First-principles data

[r2SCAN+D3(BJ)-ATM] anti-CdI2-type Ti2O [P-3m1], -2% uniaxial strain along [1-100]: DOS within ~0.2 eV of EF = 0.328 states/eV per atom, mean Fermi speed = 4.167 10⁵ m/s, strain energy Es = 4.614 meV/atom, uniaxial stress (+ tensile, − compressive) = -6.053 GPa